Computed values

CoCp(CO)2 adsorbed on amorphous HfO2 with 6.7 OH per nm², associative (non-dissociative) adsorption at 0.84 nm⁻²; r²SCAN+rVV10 (remark: one small patch, and a learned potential made the glass); net Bader charge on the adsorbate -0.01 e; vacuum level shift on adsorption -0.36 eV